With r2SCAN + a Boltzmann size-effect model, we obtain for L12 VRh3 ((110) single crystal, in-plane transport perpendicular to [001], fully diffuse surface scattering (p = 0)) (remark: not checked against measurements; its bulk resistivity comes from a calculation that missed its lab check) a square-wire resistivity at 295 K (5 nm wide) of 29.1 μΩ cm, a square-wire resistivity at 295 K (10 nm wide) of 19.5 μΩ cm and a square-wire resistivity at 295 K (20 nm wide) of 14.8 μΩ cm.
With PBEsol + a Boltzmann size-effect model, we obtain for L12-ordered CuAu3 (Fuchs–Sondheimer p = 0, no grain-boundary scattering, averaged over orientations) (remark: not checked against measurements; its bulk resistivity comes from a calculation that missed its lab check) a square-wire resistivity at 295 K (5 nm wide) of 26.5 μΩ cm, a square-wire resistivity at 295 K (10 nm wide) of 15.8 μΩ cm, a square-wire resistivity at 295 K (20 nm wide) of 10.3 μΩ cm and a square-wire resistivity at 295 K (50 nm wide) of 6.94 μΩ cm.
Calculations on YNi2Ge2 (I4/mmm, no. 139) (single-crystalline, (100) top surface, I ∥ [010], specularity parameter p = 0 at all surfaces) with r2SCAN + a Boltzmann size-effect model (remark: not checked against measurements; its bulk resistivity comes from a calculation that missed its lab check) yield a square-wire resistivity at 295 K (5 nm wide) of 57.7 μΩ cm, a square-wire resistivity at 295 K (10 nm wide) of 43.5 μΩ cm and a square-wire resistivity at 295 K (20 nm wide) of 36.1 μΩ cm.
Calculations on CuAuSn (I4/mmm, no. 139) (single-crystalline, (100) top surface, I ∥ [010], specularity parameter p = 0 at all surfaces) with r2SCAN + a Boltzmann size-effect model (remark: not checked against measurements; its bulk resistivity comes from a calculation that missed its lab check) yield a square-wire resistivity at 295 K (5 nm wide) of 28.4 μΩ cm, a square-wire resistivity at 295 K (10 nm wide) of 18.5 μΩ cm and a square-wire resistivity at 295 K (20 nm wide) of 13.5 μΩ cm.
Calculations on B20 cobalt monosilicide (P2_13, no. 198) ((110) single crystal, in-plane transport perpendicular to [001], fully diffuse surface scattering (p = 0)) with r2SCAN + a Boltzmann size-effect model (remark: not checked against measurements; its bulk resistivity comes from a calculation that missed its lab check; leaves out conduction by topological surface states) yield a square-wire resistivity at 295 K (5 nm wide) of 365 μΩ cm, a square-wire resistivity at 295 K (10 nm wide) of 230 μΩ cm and a square-wire resistivity at 295 K (20 nm wide) of 155 μΩ cm.
Calculations on tantalum monoboride (TaB) (Cmcm, no. 63) ((101) single crystal, in-plane transport perpendicular to [10-1], fully diffuse surface scattering (p = 0)) with r2SCAN + a Boltzmann size-effect model (remark: not checked against measurements; its bulk resistivity comes from a calculation that missed its lab check) yield a square-wire resistivity at 295 K (5 nm wide) of 30.1 μΩ cm, a square-wire resistivity at 295 K (10 nm wide) of 19.4 μΩ cm and a square-wire resistivity at 295 K (20 nm wide) of 13.7 μΩ cm.
Calculations on Zr3Al (Pm-3m, no. 221) (Fuchs–Sondheimer p = 0, no grain-boundary scattering, averaged over orientations) with RPBE + a Boltzmann size-effect model (remark: not checked against measurements; its bulk resistivity comes from a calculation that missed its lab check) yield a square-wire resistivity at 295 K (5 nm wide) of 63.3 μΩ cm, a square-wire resistivity at 295 K (10 nm wide) of 48.4 μΩ cm, a square-wire resistivity at 295 K (20 nm wide) of 41.2 μΩ cm and a square-wire resistivity at 295 K (50 nm wide) of 37.2 μΩ cm.
Calculations on AgAuZn2 (Fm-3m, no. 225) ((110) single crystal, in-plane transport perpendicular to [1-10], fully diffuse surface scattering (p = 0)) with r2SCAN + a Boltzmann size-effect model (remark: not checked against measurements; its bulk resistivity comes from a calculation that missed its lab check) yield a square-wire resistivity at 295 K (5 nm wide) of 23.0 μΩ cm, a square-wire resistivity at 295 K (10 nm wide) of 14.8 μΩ cm and a square-wire resistivity at 295 K (20 nm wide) of 10.6 μΩ cm.
Calculations on body-centered cubic magnesium metal ((001) single crystal, in-plane transport perpendicular to [100], fully diffuse surface scattering (p = 0)) with r2SCAN + a Boltzmann size-effect model (remark: not checked against measurements; the phonons aren't converged; the lattice has imaginary phonons at 295 K in one or more functionals) yield a square-wire resistivity at 295 K (5 nm wide) of 21.6 μΩ cm, a square-wire resistivity at 295 K (10 nm wide) of 14.4 μΩ cm and a square-wire resistivity at 295 K (20 nm wide) of 10.4 μΩ cm.
Calculations on TiAl3-type TaNi3 ((100) single crystal, in-plane transport perpendicular to [010], fully diffuse surface scattering (p = 0)) with r2SCAN + a Boltzmann size-effect model (remark: not checked against measurements; its bulk resistivity comes from a calculation that missed its lab check) yield a square-wire resistivity at 295 K (5 nm wide) of 45.2 μΩ cm, a square-wire resistivity at 295 K (10 nm wide) of 28.0 μΩ cm and a square-wire resistivity at 295 K (20 nm wide) of 19.3 μΩ cm.
With PBEsol + a Boltzmann size-effect model, we obtain for CaCu4In (F-43m, no. 216) (Fuchs–Sondheimer p = 0, no grain-boundary scattering, averaged over orientations) (remark: not checked against measurements; its bulk resistivity comes from a calculation that missed its lab check) a square-wire resistivity at 295 K (5 nm wide) of 37.4 μΩ cm, a square-wire resistivity at 295 K (10 nm wide) of 25.2 μΩ cm, a square-wire resistivity at 295 K (20 nm wide) of 19.0 μΩ cm and a square-wire resistivity at 295 K (50 nm wide) of 15.4 μΩ cm.
With r2SCAN + a Boltzmann size-effect model, we obtain for θ-CuGa2 (P4/mmm) ((001) top surface, current in that plane and perpendicular to [100], single crystal with fully diffuse surfaces) (remark: not checked against measurements; its bulk resistivity comes from a calculation that missed its lab check) a square-wire resistivity at 295 K (5 nm wide) of 18.1 μΩ cm, a square-wire resistivity at 295 K (10 nm wide) of 12.3 μΩ cm and a square-wire resistivity at 295 K (20 nm wide) of 9.35 μΩ cm.
Calculations on cubic rhodium silicide (P2_13, no. 198) (Fuchs–Sondheimer p = 0, no grain-boundary scattering, averaged over orientations) with PBEsol + a Boltzmann size-effect model (remark: not checked against measurements; its bulk resistivity comes from a calculation that missed its lab check; leaves out conduction by topological surface states) yield a square-wire resistivity at 295 K (5 nm wide) of 221 μΩ cm, a square-wire resistivity at 295 K (10 nm wide) of 145 μΩ cm, a square-wire resistivity at 295 K (20 nm wide) of 104 μΩ cm and a square-wire resistivity at 295 K (50 nm wide) of 79.6 μΩ cm.
With PBEsol + a Boltzmann size-effect model, we obtain for α-Al3Y (Fuchs–Sondheimer p = 0, no grain-boundary scattering, averaged over orientations) (remark: not checked against measurements; its bulk resistivity comes from a calculation that missed its lab check) a square-wire resistivity at 295 K (5 nm wide) of 58.5 μΩ cm, a square-wire resistivity at 295 K (10 nm wide) of 38.9 μΩ cm, a square-wire resistivity at 295 K (20 nm wide) of 29.0 μΩ cm and a square-wire resistivity at 295 K (50 nm wide) of 23.2 μΩ cm.
With r2SCAN + a Boltzmann size-effect model, we obtain for PtAg3 (Pm-3m) (averaged over orientations, single crystal with fully diffuse surfaces) (remark: not checked against measurements; its bulk resistivity comes from a calculation that missed its lab check) a square-wire resistivity at 295 K (5 nm wide) of 23.3 μΩ cm, a square-wire resistivity at 295 K (10 nm wide) of 13.1 μΩ cm, a square-wire resistivity at 295 K (20 nm wide) of 7.85 μΩ cm and a square-wire resistivity at 295 K (50 nm wide) of 4.63 μΩ cm.
Calculations on Pt2CdZn (P4/mmm) ((100) top surface, current along [010], single crystal with fully diffuse surfaces) with r2SCAN + a Boltzmann size-effect model (remark: not checked against measurements; its bulk resistivity comes from a calculation that missed its lab check) yield a square-wire resistivity at 295 K (5 nm wide) of 36.3 μΩ cm, a square-wire resistivity at 295 K (10 nm wide) of 20.4 μΩ cm and a square-wire resistivity at 295 K (20 nm wide) of 12.1 μΩ cm.
Calculations on B2 ScAl (Pm-3m, no. 221) (single-crystalline, (110) top surface, I ∥ [001], specularity parameter p = 0 at all surfaces) with r2SCAN + a Boltzmann size-effect model (remark: not checked against measurements; its bulk resistivity comes from a calculation that missed its lab check) yield a square-wire resistivity at 295 K (5 nm wide) of 53.0 μΩ cm, a square-wire resistivity at 295 K (10 nm wide) of 33.4 μΩ cm and a square-wire resistivity at 295 K (20 nm wide) of 23.6 μΩ cm.
With r2SCAN + a Boltzmann size-effect model, we obtain for Nb3Be2 (P4/mbm, no. 127) (single-crystalline, (101) top surface, I ∥ [010], specularity parameter p = 0 at all surfaces) (remark: not checked against measurements; its bulk resistivity comes from a calculation that missed its lab check) a square-wire resistivity at 295 K (5 nm wide) of 72.3 μΩ cm, a square-wire resistivity at 295 K (10 nm wide) of 59.6 μΩ cm and a square-wire resistivity at 295 K (20 nm wide) of 53.6 μΩ cm.
Calculations on L12 MgAg3 ((110) single crystal, in-plane transport perpendicular to [001], fully diffuse surface scattering (p = 0)) with r2SCAN + a Boltzmann size-effect model (remark: not checked against measurements; its bulk resistivity comes from a calculation that missed its lab check) yield a square-wire resistivity at 295 K (5 nm wide) of 17.2 μΩ cm, a square-wire resistivity at 295 K (10 nm wide) of 10.4 μΩ cm and a square-wire resistivity at 295 K (20 nm wide) of 6.81 μΩ cm.
With r2SCAN + a Boltzmann size-effect model, we obtain for Mg2Cu3Si (P6_3/mmc, no. 194) (single-crystalline, (10-10) top surface, I ∥ [-12-10], specularity parameter p = 0 at all surfaces) (remark: not checked against measurements; its bulk resistivity comes from a calculation that missed its lab check) a square-wire resistivity at 295 K (5 nm wide) of 33.7 μΩ cm, a square-wire resistivity at 295 K (10 nm wide) of 23.3 μΩ cm and a square-wire resistivity at 295 K (20 nm wide) of 17.2 μΩ cm.
Calculations on FeB-type hafnium monosilicide (single-crystalline, (001) top surface, I ∥ [010], specularity parameter p = 0 at all surfaces) with r2SCAN + a Boltzmann size-effect model (remark: not checked against measurements; its bulk resistivity comes from a calculation that missed its lab check) yield a square-wire resistivity at 295 K (5 nm wide) of 70.4 μΩ cm, a square-wire resistivity at 295 K (10 nm wide) of 44.1 μΩ cm and a square-wire resistivity at 295 K (20 nm wide) of 30.4 μΩ cm.
With r2SCAN + a Boltzmann size-effect model, we obtain for L10 PdZn ((110) single crystal, in-plane transport perpendicular to [001], fully diffuse surface scattering (p = 0)) (remark: not checked against measurements; its bulk resistivity comes from a calculation that missed its lab check) a square-wire resistivity at 295 K (5 nm wide) of 38.3 μΩ cm, a square-wire resistivity at 295 K (10 nm wide) of 21.4 μΩ cm and a square-wire resistivity at 295 K (20 nm wide) of 12.8 μΩ cm.
Calculations on ordered Mg0.5Cd0.5Ag (Fm-3m, no. 225) (Fuchs–Sondheimer p = 0, no grain-boundary scattering, averaged over orientations) with r2SCAN + a Boltzmann size-effect model (remark: not checked against measurements; its bulk resistivity comes from a calculation that missed its lab check) yield a square-wire resistivity at 295 K (5 nm wide) of 22.6 μΩ cm, a square-wire resistivity at 295 K (10 nm wide) of 13.5 μΩ cm, a square-wire resistivity at 295 K (20 nm wide) of 8.88 μΩ cm and a square-wire resistivity at 295 K (50 nm wide) of 6.08 μΩ cm.
Calculations on LiRhIn2 (Fm-3m) ((111) top surface, current in that plane and perpendicular to [10-1], single crystal with fully diffuse surfaces) with r2SCAN + a Boltzmann size-effect model (remark: not checked against measurements; its bulk resistivity comes from a calculation that missed its lab check) yield a square-wire resistivity at 295 K (5 nm wide) of 26.5 μΩ cm, a square-wire resistivity at 295 K (10 nm wide) of 17.3 μΩ cm and a square-wire resistivity at 295 K (20 nm wide) of 12.7 μΩ cm.